Relaxed structures from a DFT study of interstitial Mo in InAlP2 (P-4m2)

They can include metastable forms and reference structures, such as a clean host or a free molecule. Learned potentials proposed many of the starting structures, and made any amorphous part.

A periodic cell (Al12In12MoP24, charge +1, net moment 1 μB), relaxed in HSE06:
49
Lattice="-4.0164 -8.0328 -5.6938 4.0164 -8.0328 5.6938 -8.0328 4.0164 5.6938" pbc="T T T"
Al -5.998 -6.114 -2.902
Al -1.97 -10.154 -2.776
Al -2.016 -5.965 -2.774
P -5.859 -4.043 -1.692
P -2.024 -8.068 -1.569
P -2.014 -12.133 -1.52
P -6.039 -8.057 -1.543
P -1.964 -3.972 -1.535
In -7.754 -4.056 -0.146
In -4.043 -8.051 -0.006
In -3.96 -4.029 0.011
Mo -10.041 -4.038 1.448
P 0.046 -14.153 1.527
P -4.043 -10.062 1.546
P -0.01 -10.066 1.481
P -8.054 -6 1.528
P -4.024 -6.043 1.532
P -0.022 -6.037 1.499
P -8.076 -2.091 1.531
P -4.014 -2.019 1.535
P 0.068 -1.943 1.53
Al -2.005 -10.018 2.786
Al -6.034 -6.014 2.827
Al -2.017 -6.033 2.828
Al -6.036 -2.062 2.817
Al -1.982 -1.989 2.813
Al -6.028 -10.068 2.9
P 1.823 -8.052 4.021
P -6.028 -8.029 4.121
P -2.057 -8.045 4.128
P -5.997 -4.034 4.136
P -1.999 -4.012 4.099
P -6.015 -0.044 4.115
P -6.01 -12.065 4.288
In 3.755 -8.041 5.514
In -8.01 -4.03 5.641
In -8.005 -8.099 5.684
In -4.055 -8.068 5.701
In -0.093 -8.036 5.712
In -3.985 -4.033 5.679
In -0.03 -4.031 5.691
In -7.971 0.024 5.701
In -4.036 -0.016 5.696
P -3.985 -6.042 7.239
P -3.996 -2.032 7.242
P -0.013 -6.026 7.251
Al -6.035 -6.058 8.458
Al -6.044 -2.01 8.466
Al -1.998 -6.03 8.596

A periodic cell (Al12In12MoP24), relaxed in HSE06:
49
Lattice="-4.0164 -8.0328 -5.6938 4.0164 -8.0328 5.6938 -8.0328 4.0164 5.6938" pbc="T T T"
Al -5.995 -6.092 -2.88
Al -1.998 -10.121 -2.763
Al -1.999 -5.956 -2.76
P -2.021 -8.048 -1.563
P -5.898 -4.027 -1.646
P -1.995 -12.109 -1.502
P -6.055 -8.037 -1.52
P -1.974 -3.965 -1.505
In -7.842 -4.021 -0.141
In -8.065 -7.99 0.031
In -4.027 -8.026 -0.018
In -3.98 -4.01 0.033
P -4.027 -10.035 1.538
P 0 -10.049 1.501
P -0.012 -6.022 1.524
Mo -10.04 -4.018 1.469
P 0.052 -14.127 1.581
P -8.065 -5.971 1.576
P -4.023 -6.032 1.551
P -8.073 -2.059 1.575
P -4.02 -2.001 1.566
P 0.052 -1.952 1.59
Al -1.999 -10.015 2.802
Al -6.044 -6.002 2.843
Al -2.012 -6.021 2.844
Al -6.049 -2.029 2.844
Al -1.985 -1.979 2.842
Al -6.021 -10.046 2.871
P -6.026 -8.027 4.131
P -2.039 -8.036 4.139
P 1.881 -8.041 4.062
P -6.004 -4.015 4.15
P -2.006 -4.007 4.128
P -6.025 -0.007 4.141
P -6.004 -12.05 4.182
In 3.847 -8.039 5.538
In -7.996 -8.103 5.718
In -4.046 -8.084 5.708
In -0.061 -8.033 5.717
In -8.03 -4.011 5.651
In -3.999 -4.016 5.697
In -0.016 -4.022 5.7
In -7.986 0.057 5.733
P -4.001 -6.042 7.229
P -4.005 -2 7.239
P -0.008 -6.023 7.254
Al -6.03 -6.048 8.488
Al -6.035 -1.995 8.497
Al -2.011 -6.021 8.574

A periodic cell (Al12In12MoP24, charge -1, net moment 1 μB), relaxed in HSE06:
49
Lattice="-4.0164 -8.0328 -5.6938 4.0164 -8.0328 5.6938 -8.0328 4.0164 5.6938" pbc="T T T"
Al -5.984 -6.104 -2.88
Al -1.998 -10.124 -2.756
Al -2.005 -5.95 -2.757
P -5.886 -4.033 -1.653
P -2.017 -8.046 -1.578
P -1.997 -12.112 -1.504
P -6.05 -8.039 -1.509
P -1.975 -3.961 -1.512
In -7.831 -4.017 -0.147
In -8.072 -7.986 0.035
In -4.011 -8.029 -0.015
In -3.975 -4.013 0.033
P -0.003 -10.053 1.501
P -4.023 -10.038 1.546
P -0.021 -6.017 1.52
Mo -10.038 -4.017 1.466
P 0.055 -14.139 1.57
P -8.068 -5.964 1.574
P -4.021 -6.033 1.554
P -8.078 -2.061 1.574
P -4.015 -2.001 1.566
P 0.057 -1.95 1.587
Al -1.995 -10.014 2.808
Al -6.048 -5.996 2.841
Al -2.011 -6.025 2.85
Al -6.051 -2.034 2.838
Al -1.977 -1.97 2.844
Al -6.021 -10.054 2.876
P 1.869 -8.038 4.047
P -6.029 -8.027 4.126
P -2.04 -8.036 4.146
P -2.005 -4.004 4.125
P -6.024 -0.006 4.132
P -6.009 -12.048 4.199
P -6.01 -4.013 4.152
In 3.828 -8.053 5.535
In -7.994 -8.111 5.719
In -4.055 -8.085 5.71
In -0.054 -8.028 5.719
In -8.041 -4.011 5.655
In -3.999 -4.015 5.696
In -0.014 -4.021 5.702
In -7.983 0.065 5.727
P -3.998 -6.039 7.232
P -4.007 -2 7.242
P -0.002 -6.02 7.262
Al -6.032 -6.047 8.487
Al -6.044 -1.991 8.495
Al -2.01 -6.01 8.581

A periodic cell (Al12In12MoP24, charge -2, net moment 2 μB), relaxed in HSE06:
49
Lattice="-4.0164 -8.0328 -5.6938 4.0164 -8.0328 5.6938 -8.0328 4.0164 5.6938" pbc="T T T"
Al -6.013 -6.019 -2.877
P -2.05 -12.027 -1.568
P -1.991 -8.014 -1.567
P -1.985 -4.039 -1.575
P -6.003 -8.027 -1.55
P -6.071 -4.019 -1.538
In -4.009 -4.022 -0.051
In -4.021 -12.047 0.037
In -0.052 -11.977 -0.029
In -7.995 -8.006 0.031
In -3.99 -8.029 0
In -8.089 -3.967 0.044
P -3.997 -6.004 1.534
P -0.003 -6.03 1.546
P -3.933 -2.016 1.514
P 0.029 -2.025 1.536
P -0.021 -14.062 1.589
P -4.046 -10.029 1.571
P -0.033 -10.021 1.559
P -7.996 -5.996 1.561
P -7.88 -1.996 1.672
Al -10.015 -5.996 2.831
Al 2.006 -6.02 2.85
Al -9.973 -2.01 2.759
Al -1.96 -2.006 2.844
Al -6.064 -10.042 2.904
Al -2.044 -10.04 2.868
Al -5.986 -5.999 2.878
Al -2.008 -6.03 2.859
Al -5.906 -2.013 2.852
P -6.063 -12.106 4.037
P 1.967 -8.056 4.104
P -6.079 -7.986 4.053
P -2.068 -8.034 4.169
P -5.98 -4.001 4.174
P -2 -4.014 4.157
P -5.978 -0.029 4.178
In 3.972 -8.11 5.631
In -4.091 -8.06 5.748
In -0.021 -8.03 5.673
In -8.024 -4.018 5.678
In -3.995 -4.031 5.734
In -8.024 -0.013 5.676
Mo -6.178 -10.049 5.753
P -0.012 -6.048 7.24
P -4.027 -2 7.242
P -4.008 -6.038 7.26
Al -6.033 -6.057 8.514
Al -1.997 -6.068 8.573

A periodic cell (Al12In12MoP24, charge -4), relaxed in HSE06:
49
Lattice="-4.0164 -8.0328 -5.6938 4.0164 -8.0328 5.6938 -8.0328 4.0164 5.6938" pbc="T T T"
P -3.961 -6.059 -3.85
Mo -3.633 -8.503 -3.301
Al -1.959 -5.755 -2.663
Al -6.006 -5.716 -2.713
P -5.768 -7.84 -1.664
P -1.866 -12.182 -1.46
P -2.057 -7.773 -1.5
P -2.006 -3.731 -1.491
P -6.306 -3.82 -1.366
In -3.962 -11.965 -0.07
In -0.041 -8.156 -0.053
In -7.82 -8.04 -0.144
In -4.133 -3.911 -0.087
In -0.338 -0.306 -0.114
In -3.96 -7.89 0.102
In -9.33 -4.118 0.81
P 0.024 -6.066 1.383
P -0.007 -10.19 1.462
P -3.967 -9.986 1.528
P -7.867 -6.138 1.54
P -3.941 -1.947 1.514
P -3.944 -5.849 1.596
P -8.062 -1.974 1.622
P 0.205 -2.878 1.871
Al -1.774 -1.902 2.638
Al -5.995 -10.083 2.794
Al -5.937 -6.01 2.849
Al -1.896 -5.891 2.798
Al -5.969 -2.031 2.762
Al -1.967 -10.064 2.877
Al -9.866 -6.226 2.876
P 1.88 -7.954 3.872
P -6.147 -12.061 4.034
P -5.842 -0.004 3.977
P -5.964 -8.076 4.116
P -1.963 -7.96 4.067
P -6.007 -4.006 4.141
P -1.948 -3.895 4.089
In -7.881 -0.038 5.457
In -3.95 -8.123 5.643
In -3.94 -4.023 5.63
In -7.914 -8.324 5.75
In 0.045 -7.975 5.65
P -3.978 -1.985 7.147
P -3.982 -6.054 7.153
P 0.083 -5.943 7.192
Al -6.034 -5.961 8.401
Al -1.946 -5.976 8.441
Al -6.04 -1.898 8.38

A periodic cell (Al12In12MoP24, charge +6), relaxed in HSE06:
49
Lattice="-4.0164 -8.0328 -5.6938 4.0164 -8.0328 5.6938 -8.0328 4.0164 5.6938" pbc="T T T"
Mo -3.998 -8.036 -2.829
Al -6.164 -5.868 -2.841
P -5.921 -8.045 -1.578
P -2.07 -8.026 -1.579
P -2.049 -12.102 -1.526
P -5.993 -3.987 -1.497
P -2.029 -3.961 -1.531
In -7.999 -3.983 0.032
In -4.007 -4.02 0.028
In -4.013 -8.037 0.339
P -7.964 -1.989 1.544
P -4.035 -2.003 1.531
P 0.011 -14.141 1.601
P -4.008 -10.133 1.604
P -0.015 -10.107 1.612
P -7.951 -5.977 1.561
P -0.014 -5.957 1.603
P -4.011 -5.947 1.618
P 0.022 -1.93 1.599
Al -2.141 -2.172 2.845
Al -9.879 -1.851 2.828
Al -6.017 -10.036 2.868
Al -2.017 -10.032 2.902
Al -9.882 -6.167 2.853
Al -5.997 -6.042 2.923
Al -2.016 -6.045 2.903
Al -5.994 -2.022 2.871
P -5.912 -12.044 4.129
P 1.922 -8.035 4.104
P -5.911 0.029 4.104
P -5.946 -8.064 4.165
P -1.993 -8.04 4.157
P -2.007 -4.054 4.189
P -6.049 -4.017 4.152
In -7.994 -7.824 5.518
In -7.969 -0.215 5.497
In -3.962 -8.001 5.716
In -0.022 -8.042 5.698
In -4.031 -4.046 5.705
In -0.019 -4.029 5.711
In -7.804 -4.02 5.906
In -4.18 -0.021 5.892
P -3.987 -6.021 7.245
P -0.017 -6.044 7.216
P -3.977 -2.069 7.257
Al -5.97 -6.014 8.505
Al -1.997 -5.995 8.518
Al -5.987 -2.018 8.519
In -4.008 -4.01 11.069

A periodic cell (Al12In12MoP24, charge -3, net moment 1 μB), relaxed in HSE06 with forces of up to 0.13 eV/Å left:
49
Lattice="-4.0164 -8.0328 -5.6938 4.0164 -8.0328 5.6938 -8.0328 4.0164 5.6938" pbc="T T T"
P -4.002 -5.979 -3.944
Mo -3.612 -8.358 -3.339
Al -1.975 -5.953 -2.751
Al -6.017 -5.747 -2.747
P -5.771 -7.88 -1.652
P -1.895 -12.115 -1.489
P -2.035 -3.904 -1.536
P -1.977 -7.939 -1.435
P -6.307 -3.87 -1.36
In -7.849 -8.03 -0.132
In -4.132 -3.928 -0.091
In -3.968 -11.988 -0.048
In -3.947 -7.922 0.125
In -9.274 -4.08 0.75
P 0.032 -6.019 1.438
P -0.009 -10.173 1.503
P -3.976 -10.012 1.544
P -7.859 -6.104 1.518
P -3.943 -1.953 1.505
P -3.939 -5.865 1.587
P -8.024 -1.978 1.606
P 0.228 -2.666 1.775
Al -1.799 -1.889 2.619
Al -5.999 -10.076 2.801
Al -5.933 -6.006 2.847
Al -1.916 -5.904 2.829
Al -5.959 -2.027 2.786
Al -1.985 -10.085 2.899
Al -9.822 -6.137 2.864
P 1.866 -7.988 3.878
P -6.156 -12.063 4.032
P -5.883 -0.005 4.026
P -5.963 -8.063 4.107
P -1.973 -7.971 4.084
P -1.95 -3.881 4.098
P -5.995 -4.009 4.152
In 3.706 -8.271 5.543
In -7.949 -0.051 5.478
In -3.937 -4.026 5.646
In -7.928 -8.226 5.7
In -3.963 -8.105 5.653
In 0.038 -7.979 5.654
In -7.986 -4.104 5.732
P -3.971 -1.982 7.148
P -3.991 -6.055 7.168
P 0.057 -5.966 7.201
Al -6.033 -6.037 8.437
Al -6.011 -1.911 8.408
Al -1.967 -5.994 8.457

A periodic cell (Al12In12MoP24, charge +5, net moment 1 μB), relaxed in HSE06:
49
Lattice="-4.0164 -8.0328 -5.6938 4.0164 -8.0328 5.6938 -8.0328 4.0164 5.6938" pbc="T T T"
Mo -4.016 -8.051 -2.868
Al -6.167 -5.909 -2.865
P -2.058 -12.119 -1.562
P -5.98 -8.061 -1.614
P -2.051 -8.047 -1.61
P -2.034 -3.978 -1.559
P -6.017 -4.004 -1.541
In -8.014 -4.001 0.001
In -4.026 -4.032 -0.014
In -4.029 -8.053 0.257
P -7.969 -6 1.53
P -7.98 -2.007 1.515
P -4.051 -2.026 1.502
P 0.01 -14.122 1.572
P -4.025 -10.135 1.56
P -0.029 -10.114 1.57
P -4.024 -5.974 1.569
P -0.025 -5.981 1.563
P 0.003 -1.98 1.567
Al -6.031 -10.052 2.835
Al -9.909 -6.166 2.828
Al -2.146 -2.17 2.82
Al -6.011 -2.036 2.836
Al -9.9 -1.887 2.809
Al -2.033 -10.047 2.864
Al -6.01 -6.058 2.88
Al -2.031 -6.06 2.864
P -5.941 -12.062 4.102
P -5.971 -8.076 4.135
P -2.007 -8.054 4.122
P 1.918 -8.05 4.081
P -2.029 -4.073 4.148
P -6.06 -4.035 4.121
P -5.937 0.011 4.079
In -8.018 -7.88 5.514
In -7.988 -0.188 5.499
In -0.035 -8.057 5.674
In -3.979 -8.025 5.683
In -4.042 -4.061 5.674
In -0.036 -4.045 5.671
In -7.859 -4.036 5.84
In -4.165 -0.032 5.836
P -0.032 -6.053 7.187
P -4.009 -6.04 7.215
P -3.995 -2.077 7.224
Al -5.992 -6.032 8.483
Al -2.013 -6.015 8.486
Al -6.003 -2.037 8.492
In -4.023 -4.027 11.078

A periodic cell (Al12In12MoP24, charge +4, net moment 2 μB), relaxed in DD-RSH-CAM:
49
Lattice="-4.0164 -8.0328 -5.6938 4.0164 -8.0328 5.6938 -8.0328 4.0164 5.6938" pbc="T T T"
Mo -4.016 -8.05 -2.867
Al -6.156 -5.92 -2.869
P -2.048 -12.115 -1.562
P -6.017 -8.054 -1.614
P -2.015 -8.053 -1.601
P -2.026 -3.987 -1.56
P -6.03 -4.003 -1.55
In -8.025 -4.002 0.002
In -4.031 -4.039 -0.021
In -4.024 -8.05 0.216
P -7.975 -6.01 1.531
P -7.983 -2 1.522
P -4.053 -2.033 1.504
P 0.01 -14.087 1.569
P -4.023 -10.12 1.564
P -0.023 -10.117 1.566
P -4.024 -5.983 1.574
P -0.017 -5.975 1.562
P 0.002 -2.017 1.564
Al -6.026 -10.058 2.837
Al -9.921 -6.156 2.83
Al -2.133 -2.156 2.816
Al -6.012 -2.036 2.838
Al -9.912 -1.905 2.816
Al -2.029 -10.048 2.858
Al -6.013 -6.055 2.873
Al -2.025 -6.053 2.856
P -5.956 -12.066 4.098
P -5.975 -8.073 4.126
P -2.003 -8.05 4.113
P 1.931 -8.051 4.076
P -2.038 -4.068 4.141
P -6.065 -4.037 4.122
P -5.934 0.007 4.08
In -8.016 -7.931 5.542
In -7.983 -0.137 5.525
In -0.026 -8.056 5.673
In -3.979 -8.025 5.677
In -4.045 -4.061 5.677
In -0.037 -4.034 5.666
In -7.901 -4.032 5.823
In -4.119 -0.035 5.811
P -4.013 -6.043 7.226
P -0.033 -6.043 7.188
P -3.996 -2.075 7.233
Al -5.999 -6.038 8.492
Al -2.01 -6.019 8.491
Al -6.005 -2.035 8.498
In -4.023 -4.029 11.123

A periodic cell (Al12In12MoP24, charge +3, net moment 3 μB), relaxed in DD-RSH-CAM:
49
Lattice="-4.0164 -8.0328 -5.6938 4.0164 -8.0328 5.6938 -8.0328 4.0164 5.6938" pbc="T T T"
Al -6.014 -6.027 -2.825
P -1.783 -4.021 -1.751
P -2.003 -12.03 -1.626
P -6.032 -8.061 -1.62
P -2.036 -8.026 -1.556
P -5.997 -4.002 -1.433
In -8.322 -4.029 -0.288
In -3.692 -4.031 -0.236
In -0.067 -12.057 0
In -3.987 -12.038 -0.043
In -7.954 -7.986 -0.008
In -4.066 -8.04 -0.032
In -0.051 -8.041 -0.018
Mo -6.041 -4.013 1.408
P -4.011 -10.037 1.532
P -0.023 -10.048 1.53
P -0.032 -6.029 1.508
P -7.942 -5.916 1.542
P -4.12 -5.946 1.511
P -7.919 -2.12 1.516
P -4.112 -2.084 1.502
P -0.008 -1.983 1.541
P -0.001 -14.044 1.558
Al -6.066 -10.038 2.729
Al -10.044 -5.982 2.834
Al -2.037 -5.979 2.801
Al 1.97 -6.016 2.81
Al -10.007 -2.088 2.78
Al -2.03 -2.048 2.807
Al -2.014 -10.017 2.85
Al -6.022 -6.224 2.99
Al -6.003 -1.813 2.989
P -6.271 -12.048 3.981
P -6.05 -4.025 4.044
P -2.03 -7.995 4.069
P 1.949 -8.027 4.1
P -1.987 -4.013 4.101
P -6.042 -8.179 4.21
P -5.99 0.153 4.191
In -0.055 -8.022 5.646
In -3.982 -3.999 5.616
In -3.965 -8.075 5.66
In 3.889 -8.012 5.708
In -7.992 0.022 5.727
P -4.037 -6.029 7.141
P 0.034 -6.02 7.215
P -4.072 -1.992 7.17
Al -2.022 -6.015 8.408
Al -6.022 -5.97 8.451

A periodic cell (Al12In12MoP24, charge +2, net moment 2 μB), relaxed in DD-RSH-CAM:
49
Lattice="-4.0164 -8.0328 -5.6938 4.0164 -8.0328 5.6938 -8.0328 4.0164 5.6938" pbc="T T T"
Al -5.983 -6.124 -2.904
Al -1.975 -10.216 -2.777
Al -1.985 -5.857 -2.73
P -5.834 -4.046 -1.714
P -2.029 -8.042 -1.63
P -2.012 -12.158 -1.495
P -6.044 -8.055 -1.547
P -1.969 -3.9 -1.495
In -7.73 -4.072 -0.163
In -4.047 -8.064 -0.014
In -3.977 -4.021 0.035
Mo -10.039 -4.047 1.45
P 0.103 -14.191 1.534
P -4.036 -10.067 1.548
P -0.013 -10.062 1.47
P -4.018 -6.054 1.525
P -8.059 -6.007 1.537
P -0.03 -6.044 1.497
P -8.108 -2.095 1.533
P -4.031 -2.01 1.552
P 0.059 -1.94 1.557
Al -2.002 -10.016 2.78
Al -6.017 -6.015 2.824
Al -2.021 -6.04 2.828
Al -6.047 -2.067 2.824
Al -2.007 -1.993 2.833
Al -6.022 -10.053 2.888
P 1.789 -8.039 4.012
P -2.059 -8.05 4.121
P -6.029 -8.025 4.108
P -5.989 -4.039 4.124
P -1.997 -4.019 4.089
P -6.02 -0.048 4.107
P -6.008 -12.056 4.295
In 3.733 -8.079 5.481
In -8.005 -4.029 5.621
In -7.985 -8.106 5.689
In -4.057 -8.052 5.69
In -0.113 -8.03 5.724
In -3.978 -4.035 5.677
In -0.042 -4.04 5.699
In -7.957 0.021 5.712
In -4.043 -0.035 5.69
P -3.98 -6.039 7.249
P -0.004 -6.026 7.269
P -3.997 -2.037 7.251
Al -6.038 -6.03 8.444
Al -6.048 -2.007 8.46
Al -1.995 -6.036 8.6

A periodic cell (Al12In12MoP24, charge +1, net moment 1 μB), relaxed in DD-RSH-CAM:
49
Lattice="-4.0164 -8.0328 -5.6938 4.0164 -8.0328 5.6938 -8.0328 4.0164 5.6938" pbc="T T T"
Al -5.996 -6.116 -2.905
Al -1.971 -10.152 -2.773
Al -2.014 -5.967 -2.772
P -5.85 -4.044 -1.705
P -2.024 -8.068 -1.568
P -2.014 -12.133 -1.526
P -6.04 -8.057 -1.548
P -1.963 -3.972 -1.542
In -7.746 -4.054 -0.149
In -4.045 -8.053 -0.003
In -3.959 -4.029 0.011
P 0.049 -14.157 1.53
P -0.011 -10.066 1.484
P -8.057 -5.997 1.53
P -4.025 -6.043 1.538
P -0.023 -6.035 1.505
Mo -10.04 -4.038 1.454
P -8.077 -2.093 1.533
P -4.014 -2.019 1.542
P 0.069 -1.942 1.532
P -4.045 -10.063 1.555
Al -2.005 -10.017 2.785
Al -6.037 -6.013 2.825
Al -2.018 -6.033 2.828
Al -6.037 -2.062 2.815
Al -1.98 -1.987 2.812
Al -6.028 -10.071 2.905
P 1.814 -8.052 4.01
P -6.028 -8.028 4.114
P -2.058 -8.045 4.122
P -5.995 -4.033 4.13
P -1.999 -4.01 4.092
P -6.015 -0.044 4.108
P -6.01 -12.065 4.293
In 3.747 -8.043 5.511
In -8.008 -4.029 5.642
In -8.004 -8.1 5.684
In -4.055 -8.068 5.701
In -0.095 -8.035 5.713
In -3.984 -4.033 5.679
In -0.03 -4.031 5.691
In -7.97 0.025 5.7
In -4.037 -0.016 5.697
P -3.984 -6.042 7.246
P -3.994 -2.033 7.249
P -0.014 -6.025 7.258
Al -6.035 -6.059 8.457
Al -6.044 -2.009 8.465
Al -1.998 -6.027 8.601

A periodic cell (Al12In12MoP24), relaxed in DD-RSH-CAM:
49
Lattice="-4.0164 -8.0328 -5.6938 4.0164 -8.0328 5.6938 -8.0328 4.0164 5.6938" pbc="T T T"
Al -5.994 -6.094 -2.882
Al -1.998 -10.119 -2.761
Al -1.999 -5.958 -2.759
P -5.892 -4.028 -1.657
P -2.022 -8.048 -1.563
P -1.995 -12.108 -1.508
P -6.057 -8.038 -1.525
P -1.973 -3.965 -1.511
In -7.836 -4.021 -0.142
In -8.065 -7.989 0.032
In -4.029 -8.026 -0.017
In -3.979 -4.011 0.033
P 0 -10.05 1.505
P -4.028 -10.035 1.546
P -0.013 -6.022 1.529
Mo -10.039 -4.018 1.476
P 0.054 -14.131 1.583
P -8.066 -5.967 1.579
P -4.024 -6.032 1.558
P -8.074 -2.062 1.578
P -4.02 -2.001 1.572
P 0.054 -1.947 1.592
Al -1.999 -10.015 2.802
Al -6.045 -6.001 2.842
Al -2.012 -6.021 2.845
Al -6.05 -2.029 2.842
Al -1.984 -1.978 2.841
Al -6.021 -10.048 2.875
P -6.026 -8.026 4.125
P -2.04 -8.035 4.134
P 1.874 -8.041 4.052
P -6.003 -4.015 4.144
P -2.006 -4.005 4.121
P -6.026 -0.007 4.134
P -6.004 -12.049 4.186
In 3.843 -8.039 5.537
In -7.996 -8.105 5.718
In -4.046 -8.084 5.708
In -0.062 -8.032 5.717
In -8.028 -4.01 5.651
In -3.998 -4.016 5.696
In -0.016 -4.021 5.7
In -7.986 0.059 5.734
P -4 -6.043 7.235
P -4.004 -2 7.245
P -0.009 -6.022 7.261
Al -6.03 -6.049 8.487
Al -6.035 -1.994 8.496
Al -2.011 -6.019 8.577

A periodic cell (Al12In12MoP24, charge -1, net moment 1 μB), relaxed in DD-RSH-CAM:
49
Lattice="-4.0164 -8.0328 -5.6938 4.0164 -8.0328 5.6938 -8.0328 4.0164 5.6938" pbc="T T T"
Al -5.983 -6.105 -2.882
Al -1.997 -10.123 -2.755
Al -2.004 -5.953 -2.755
P -5.881 -4.033 -1.665
P -2.019 -8.047 -1.576
P -1.997 -12.112 -1.51
P -6.053 -8.039 -1.515
P -1.973 -3.961 -1.518
In -7.825 -4.017 -0.147
In -8.073 -7.985 0.035
In -4.015 -8.029 -0.014
In -3.975 -4.013 0.033
P -0.003 -10.053 1.504
P -0.022 -6.017 1.525
Mo -10.038 -4.017 1.474
P 0.057 -14.143 1.574
P -4.025 -10.037 1.553
P -8.069 -5.961 1.577
P -4.022 -6.034 1.561
P -8.079 -2.065 1.576
P -4.015 -2.002 1.572
P 0.058 -1.946 1.59
Al -1.995 -10.014 2.807
Al -6.049 -5.996 2.84
Al -6.052 -2.034 2.837
Al -1.977 -1.969 2.843
Al -6.021 -10.055 2.88
Al -2.012 -6.025 2.85
P 1.864 -8.038 4.038
P -6.029 -8.026 4.119
P -2.042 -8.036 4.14
P -6.007 -4.013 4.145
P -2.004 -4.003 4.118
P -6.025 -0.007 4.126
P -6.008 -12.047 4.203
In 3.825 -8.052 5.535
In -7.994 -8.112 5.719
In -4.055 -8.085 5.71
In -0.056 -8.028 5.72
In -8.037 -4.01 5.654
In -3.998 -4.015 5.696
In -0.014 -4.02 5.702
In -7.983 0.066 5.728
P -3.997 -6.04 7.238
P -4.006 -2 7.247
P -0.004 -6.019 7.268
Al -6.032 -6.047 8.485
Al -6.043 -1.992 8.493
Al -2.01 -6.008 8.584

A periodic cell (Al12In12MoP24, charge -2, net moment 2 μB), relaxed in DD-RSH-CAM:
49
Lattice="-4.0164 -8.0328 -5.6938 4.0164 -8.0328 5.6938 -8.0328 4.0164 5.6938" pbc="T T T"
Al -6.011 -6.02 -2.88
P -2.053 -12.028 -1.575
P -6.001 -8.026 -1.557
P -1.991 -8.014 -1.573
P -1.986 -4.039 -1.582
P -6.068 -4.021 -1.546
In -4.008 -4.024 -0.05
In -4.022 -12.048 0.037
In -0.059 -11.97 -0.026
In -7.993 -8.005 0.03
In -3.99 -8.027 -0.001
In -8.084 -3.97 0.042
P -3.999 -6.005 1.542
P -0.005 -6.03 1.549
P -3.932 -2.017 1.518
P 0.03 -2.028 1.545
P -0.018 -14.061 1.585
P -4.044 -10.028 1.575
P -0.033 -10.017 1.569
P -7.994 -5.997 1.568
P -7.882 -1.996 1.672
Al -10.013 -5.997 2.832
Al 2.004 -6.02 2.846
Al -9.973 -2.01 2.759
Al -1.961 -2.006 2.845
Al -6.061 -10.042 2.903
Al -2.045 -10.04 2.869
Al -5.987 -6 2.882
Al -2.008 -6.029 2.859
Al -5.905 -2.013 2.851
P -6.064 -12.104 4.038
P 1.964 -8.054 4.097
P -6.082 -7.99 4.055
P -2.067 -8.033 4.162
P -5.978 -4 4.168
P -2 -4.014 4.151
P -5.978 -0.031 4.172
In 3.966 -8.116 5.634
In -4.088 -8.057 5.747
In -0.022 -8.029 5.674
In -8.024 -4.018 5.676
In -3.994 -4.032 5.734
In -8.024 -0.012 5.674
Mo -6.181 -10.049 5.751
P -0.013 -6.048 7.248
P -4.026 -1.999 7.248
P -4.007 -6.037 7.267
Al -6.031 -6.056 8.516
Al -1.998 -6.068 8.577

A periodic cell (Al12In12MoP24, charge -4), relaxed in DD-RSH-CAM with forces of up to 0.12 eV/Å left:
49
Lattice="-4.0164 -8.0328 -5.6938 4.0164 -8.0328 5.6938 -8.0328 4.0164 5.6938" pbc="T T T"
P -4.052 -6.105 -3.976
Mo -3.614 -8.411 -3.297
Al -2.026 -5.982 -2.778
Al -6.024 -5.711 -2.744
P -5.752 -7.828 -1.658
P -2.093 -3.934 -1.602
P -1.871 -12.124 -1.477
P -2.001 -7.914 -1.426
P -6.347 -3.835 -1.364
In -0.291 -0.577 -0.181
In -3.955 -11.965 -0.054
In -7.839 -8.034 -0.15
In -4.15 -3.928 -0.105
In 0.029 -8.073 0.056
In -3.961 -7.892 0.142
In -9.304 -4.104 0.746
P 0.025 -5.909 1.374
P -0.023 -10.18 1.478
P -7.852 -6.11 1.532
P -3.922 -1.961 1.51
P -3.981 -9.992 1.553
P -3.934 -5.841 1.614
P -8.043 -1.994 1.608
P 0.284 -2.724 1.936
Al -1.766 -1.875 2.649
Al -6.006 -10.082 2.808
Al -1.881 -5.884 2.814
Al -5.958 -2.035 2.772
Al -1.98 -10.064 2.893
Al -9.778 -6.106 2.943
Al -5.931 -6 2.86
P 1.899 -7.963 3.861
P -6.141 -12.081 4.01
P -5.868 -0.018 3.995
P -5.96 -8.066 4.112
P -1.946 -7.953 4.079
P -1.947 -3.873 4.1
P -6.002 -4.003 4.157
In -7.98 0.206 5.415
In 0.089 -7.978 5.649
In -7.917 -8.294 5.729
In -3.947 -8.113 5.652
In -3.937 -4.032 5.657
P -4.005 -6.067 7.184
P 0.065 -5.955 7.19
P -3.978 -1.976 7.153
Al -6.068 -6.022 8.441
Al -1.953 -6.008 8.444
Al -6.042 -1.885 8.386

A periodic cell (Al12In12MoP24, charge +6), relaxed in DD-RSH-CAM:
49
Lattice="-4.0164 -8.0328 -5.6938 4.0164 -8.0328 5.6938 -8.0328 4.0164 5.6938" pbc="T T T"
Mo -3.998 -8.037 -2.831
Al -6.163 -5.87 -2.841
P -5.919 -8.046 -1.585
P -2.073 -8.026 -1.585
P -2.051 -12.103 -1.532
P -5.991 -3.987 -1.503
P -2.029 -3.959 -1.537
In -7.999 -3.982 0.031
In -4.006 -4.02 0.029
In -4.012 -8.037 0.339
P -4.036 -2.003 1.538
P 0.011 -14.144 1.607
P -4.009 -10.136 1.611
P -0.016 -10.111 1.62
P -7.95 -5.975 1.568
P -0.015 -5.952 1.61
P -4.013 -5.945 1.626
P -7.964 -1.989 1.551
P 0.022 -1.927 1.603
Al -2.139 -2.171 2.844
Al -9.88 -1.852 2.829
Al -6.017 -10.036 2.868
Al -2.018 -10.032 2.902
Al -9.883 -6.166 2.853
Al -5.998 -6.044 2.926
Al -2.017 -6.045 2.903
Al -5.994 -2.022 2.874
P -5.909 -12.043 4.122
P 1.919 -8.034 4.096
P -6.056 -4.018 4.146
P -5.905 0.031 4.097
P -5.944 -8.066 4.161
P -1.993 -8.04 4.151
P -2.006 -4.054 4.183
In -7.994 -7.832 5.521
In -7.966 -0.208 5.497
In -3.961 -8.001 5.716
In -0.021 -8.042 5.698
In -4.033 -4.046 5.702
In -0.019 -4.029 5.712
In -7.813 -4.02 5.906
In -4.172 -0.02 5.889
P -0.018 -6.046 7.222
P -3.986 -6.021 7.25
P -3.976 -2.071 7.261
Al -5.969 -6.013 8.504
Al -1.997 -5.994 8.519
Al -5.986 -2.018 8.517
In -4.009 -4.01 11.068
